Simulation summary

With r2SCAN, we obtain for Li₂SrCa₃Mg₄Al₂N₈ in #12 an E_f of -1.0 eV atom⁻¹.
With r²SCAN+rVV10, we obtain for LiTlBa₂Te₃ in #64 an E_f of -1.5 eV atom⁻¹.
Calculations on Ba₂Lu₂Se₅ in #36 with r2SCAN yield a shear modulus of elasticity of 21 GPa and a Young's modulus of elasticity of 55 GPa.
Calculations on KGeTaO₅ in #52 with HSE06 yield a calculated direct band gap of 5.57 eV.
Calculations on GdCo₂AsN in #63 with r2SCAN yield a shear modulus of elasticity of 81 GPa and a Young's modulus of elasticity of 206 GPa.
Calculations on LaTaSiO6 in P312 with r2SCAN yield an E_f of -3.3 eV atom⁻¹.
Experiment gives ZnSnAs2 (I-42d) a density of 5.53 g/cm³ (298 K, pycnometry). With r2SCAN, we obtain for chalcopyrite ZnSnAs₂ a theoretical density of 5.48 g/cc, an energy relative to competing phases of -93 meV per atom and a cohesive energy of 2.88 eV atom⁻¹.
With r2SCAN, we obtain for PdIrO₄ in #10 a shear modulus of elasticity of 94 GPa and a Young's modulus of elasticity of 244 GPa.
With r2SCAN, we obtain for a (010) slab of CoSc₉Ga₂Ta₃Nb₉O₄₈ in #1 an adsorption energy of atomic hydrogen on a surface anion of -1.51 eV.
Calculations on a neutral missing Ir atom (VIr) in Ir₂Si in #62 (at the Ir-rich extreme) with r2SCAN yield a defect formation enthalpy ΔHf of 0.9 eV.
With BEEF-vdW, we obtain for Nb3Ir5 in I4/mmm a volume per atom of 16 Å3/atom.
With r2SCAN, we obtain for TaNb₂AuC₂S in #160 an E_f of -0.7 eV atom⁻¹.